First-principles data

DFT-HSE06 gives the O interstitial near the interfaces of a ZrO2/SiO2/Si(001) gate stack (defect 0.9 Å deep in amorphous SiO2 from its interface (no. 1) with the top surface of (001)-oriented Si, bonding to 2 Si at net charge +1 and 2 Si at -2) (remark: one site in one model; its rebonding leaves an atom further out short of a bond; the defect moves or rebonds away from this site) a total spin magnetisation in charge state +1 of 1 μB, a minimum bond length at the O atom (O–Si bond), charge state +1 of 1.626 Å, an IAO charge on the oxygen atom (q = +1) of -0.91 e and a Hirshfeld spin population of the most spin-polarized atom, Si, charge state +1 of 0.33 μB.
DFT-HSE06 predicts that a V_N–H complex near the Si3N4/polar GaN interface (depth 6.0 Å in the GaN, N-polar (000-1) face against Si3N4, interface 2) (remark: one site in one model) has a total spin magnetisation in charge state +1 of 1 μB, a minimum bond length at the H atom (H–Ga bond), charge state +1 of 1.772 Å, an IAO charge on the hydrogen atom (q = +1) of -0.14 e and a Hirshfeld spin population of the most spin-polarized atom, Ga, charge state +1 of 0.24 μB.
DFT-HSE06 predicts that an interstitial H atom close to the interface of HfO2/SiO2 with Si0.75Ge0.25(001) pseudomorphically strained to Si (3.7 Å into the Si0.75Ge0.25 from interface 1, the upper (001) face of Si0.75Ge0.25 against SiO2, bonded to 2 Si at charge +1, bonded to 1 Si at charge -1) (remark: one site in one model) has a total spin magnetisation in charge state +1 of 0.00 μB, a minimum bond length at the H atom (H–Si bond), charge state +1 of 1.602 Å and an IAO charge on the hydrogen atom (q = +1) of -0.14 e.
DFT-HSE06 predicts that substitutional C on the Si site near the SiO2/4H-SiC(1-100) interface (1.3 Å into 4H-SiC from interface 2, site bonded to 3 C + 1 O) (remark: one site in one model) has a total spin magnetisation in charge state -1 of 1 μB, a minimum bond length at the C atom (C–O bond), charge state -1 of 1.388 Å, an IAO charge on the carbon atom (q = -1) of 0.17 e and a Hirshfeld spin population of the most spin-polarized atom, C, charge state -1 of 0.46 μB.
DFT-HSE06 gives near-interfacial Ag_i defect in an a-Al2O3/a-InGaZn4O7 stack (0.1 Å from interface 1 on the a-InGaZn4O7 side, q = +3: 4 O neighbours, q = +1: 4 O + 1 Zn neighbours) (remark: one site in one model; its depth differs with its charge) a total spin magnetisation in charge state +2 of 1 μB, a minimum bond length at the Ag atom (Ag–O bond), charge state +2 of 2.076 Å, an IAO charge on the silver atom (q = +2) of 1.09 e and a Hirshfeld spin population of the most spin-polarized atom, Ag, charge state +2 of 0.40 μB.
DFT-HSE06 predicts that interstitial O near the interface of SiO2 on Si(001) subjected to 1.5% biaxial tensile strain (in a-SiO2, 5.1 Å from interface 2, nearest neighbours 1 O + 1 Si (q = 0) and 2 Si (q = -2)) (remark: one site in one model; its depth differs with its charge) has a total spin magnetisation in charge state -2 of 0.00 μB, a minimum bond length at the O atom (O–Si bond), charge state -2 of 1.613 Å and an IAO charge on the oxygen atom (q = -2) of -0.93 e.
DFT-HSE06 gives Sc_Se in free-standing monolayer 2H-WSe2 (remark: the spin is unsure; such sites, shapes and spins missed their lab check) a spin magnetic moment per supercell, charge state +1 of 2 μB.
rev-vdW-DF2 on r2SCAN+rVV10 geometries predicts that one Br atom on free-standing monolayer 1H-MoS2 with one S vacancy in the upper face (where it lands from above) has a net spin magnetisation of 1 μB.
DFT-HSE06 predicts that a nitrogen dangling bond with three Ga neighbours plus an added F atom, near the interface of SiO2 grown on the polar faces of Al0.25Ga0.75N (depth 1.1 Å in the Al0.25Ga0.75N, N-polar (000-1) face against SiO2, interface 2) (remark: one site in one model; the passivant doesn't stay bonded at the defect; the defect moves or rebonds away from this site) has a total spin magnetisation in charge state -1 of 1 μB, a minimum bond length at the F atom (F–Si bond), charge state -1 of 1.785 Å, an IAO charge on the fluorine atom (q = -1) of -0.52 e and a Hirshfeld spin population of the most spin-polarized atom, N, charge state -1 of 0.74 μB.
DFT-HSE06 gives the oxygen vacancy with an added hydrogen atom near the interface of orthorhombic Hf0.5Zr0.5O2(100) deposited on amorphous SiO2 (located 1.8 Å inside the orthorhombic Hf0.5Zr0.5O2 layer from interface 2) (remark: one site in one model; the passivant doesn't stay bonded at the defect; its depth differs with its charge) a total spin magnetisation in charge state +3 of 0.00 μB, a minimum bond length at the H atom (H–O bond), charge state +3 of 0.965 Å and an IAO charge on the hydrogen atom (q = +3) of 0.42 e.
DFT-HSE06 predicts that interstitial H near the interface of amorphous La2O3 on amorphous SiO2 (1.8 Å into the amorphous La2O3 from interface 2, bonded to 1 O at charge +1, bonded to 3 La at charge -1) (remark: one site in one model) has a total spin magnetisation in charge state -1 of 0.00 μB, a minimum bond length at the H atom (H–La bond), charge state -1 of 2.267 Å and an IAO charge on the hydrogen atom (q = -1) of -0.25 e.
r2SCAN+rVV10 gives a lone H atom on free-standing monolayer h-BN with a four-atom defect hole consisting of one B site and its three neighbouring sites (TS geometry for crossing the membrane) (remark: bonds of the sheet break open) a net spin magnetisation of 1 μB.